When gaseous Si2Me6 (name: hexamethyldisilane) is calculated with binary-encounter-Bethe (BEB) theory on G0W0 levels//ωB97X-D3(BJ) (remark: not checked against measurements), the σ_ion (total, electron impact, 10 eV) is 0.214 Å², the σ_ion (total, electron impact, 12 eV) is 1.20 Å², the σ_ion (total, electron impact, 15 eV) is 3.98 Å², the σ_ion (total, electron impact, 20 eV) is 10.7 Å², the σ_ion (total, electron impact, 30 eV) is 19.7 Å² and the σ_ion (total, electron impact, 50 eV) is 26.2 Å².

We ran binary-encounter-Bethe (BEB) theory on G0W0 levels//ωB97X-D3(BJ) on gaseous WF4Cl (name: chlorotetrafluorotungsten) (remark: not checked against measurements) and found that its σ_ion (total, electron impact, 10 eV) is 0.0390 Å², its σ_ion (total, electron impact, 12 eV) is 0.142 Å², its σ_ion (total, electron impact, 15 eV) is 0.526 Å², its σ_ion (total, electron impact, 20 eV) is 2.52 Å², its σ_ion (total, electron impact, 30 eV) is 6.23 Å² and its σ_ion (total, electron impact, 50 eV) is 9.94 Å².

When gaseous MoOCl(OH) (name: chloro(hydroxo)oxomolybdenum) is calculated with binary-encounter-Bethe (BEB) theory on G0W0 levels//ωB97X-D3(BJ) (remark: not checked against measurements), the σ_ion (total, electron impact, 10 eV) is 0.0852 Å², the σ_ion (total, electron impact, 12 eV) is 0.371 Å², the σ_ion (total, electron impact, 15 eV) is 1.73 Å², the σ_ion (total, electron impact, 20 eV) is 4.39 Å², the σ_ion (total, electron impact, 30 eV) is 7.94 Å² and the σ_ion (total, electron impact, 50 eV) is 10.9 Å².

We ran binary-encounter-Bethe (BEB) theory on G0W0 levels//ωB97X-D3(BJ) on gaseous PEt (name: ethylphosphorus) (remark: not checked against measurements) and found that its σ_ion (total, electron impact, 10 eV) is 0.218 Å², its σ_ion (total, electron impact, 12 eV) is 0.826 Å², its σ_ion (total, electron impact, 15 eV) is 2.02 Å², its σ_ion (total, electron impact, 20 eV) is 4.36 Å², its σ_ion (total, electron impact, 30 eV) is 7.55 Å² and its σ_ion (total, electron impact, 50 eV) is 9.76 Å².

We ran binary-encounter-Bethe (BEB) theory on Hartree-Fock orbitals with an ωB97M-V threshold on gaseous MoCl2(NCMe) (name: (acetonitrile)dichloromolybdenum) (remark: not checked against measurements) and found that its σ_ion (total, electron impact, 10 eV) is 0.109 Å².

When gaseous PH2(NHMe) (name: (methylamino)phosphine) is calculated with binary-encounter-Bethe (BEB) theory on Hartree-Fock orbitals with an ωB97M-V threshold (remark: not checked against measurements), the σ_ion (total, electron impact, 10 eV) is 0.109 Å².

We ran binary-encounter-Bethe (BEB) theory on G0W0 levels//ωB97X-D3(BJ) on gaseous CoCl2(NMe3) (name: dichloro(trimethylamine)cobalt) (remark: not checked against measurements) and found that its σ_ion (total, electron impact, 10 eV) is 0.0119 Å², its σ_ion (total, electron impact, 12 eV) is 0.673 Å², its σ_ion (total, electron impact, 15 eV) is 2.74 Å², its σ_ion (total, electron impact, 20 eV) is 6.97 Å², its σ_ion (total, electron impact, 30 eV) is 13.4 Å² and its σ_ion (total, electron impact, 50 eV) is 19.1 Å².

When gaseous RuI2(CO) (name: carbonyldiiodoruthenium) is calculated with binary-encounter-Bethe (BEB) theory on G0W0 levels//ωB97X-D3(BJ) (remark: not checked against measurements), the σ_ion (total, electron impact, 10 eV) is 0.344 Å², the σ_ion (total, electron impact, 12 eV) is 2.27 Å², the σ_ion (total, electron impact, 15 eV) is 5.62 Å², the σ_ion (total, electron impact, 20 eV) is 10.0 Å², the σ_ion (total, electron impact, 30 eV) is 15.6 Å² and the σ_ion (total, electron impact, 50 eV) is 19.1 Å².

We ran binary-encounter-Bethe (BEB) theory on G0W0 levels//ωB97X-D3(BJ) on gaseous InMe3(NHMe2) (name: (dimethylamine)trimethylindium) (remark: not checked against measurements) and found that its σ_ion (total, electron impact, 10 eV) is 0.527 Å², its σ_ion (total, electron impact, 12 eV) is 1.47 Å², its σ_ion (total, electron impact, 15 eV) is 3.94 Å², its σ_ion (total, electron impact, 20 eV) is 9.10 Å², its σ_ion (total, electron impact, 30 eV) is 16.6 Å² and its σ_ion (total, electron impact, 50 eV) is 22.7 Å².

When gaseous MoF2(NH2) (name: amidodifluoromolybdenum) is calculated with binary-encounter-Bethe (BEB) theory on G0W0 levels//ωB97X-D3(BJ) (remark: not checked against measurements), the σ_ion (total, electron impact, 10 eV) is 0.129 Å², the σ_ion (total, electron impact, 12 eV) is 0.562 Å², the σ_ion (total, electron impact, 15 eV) is 1.37 Å², the σ_ion (total, electron impact, 20 eV) is 3.44 Å², the σ_ion (total, electron impact, 30 eV) is 6.43 Å² and the σ_ion (total, electron impact, 50 eV) is 9.17 Å².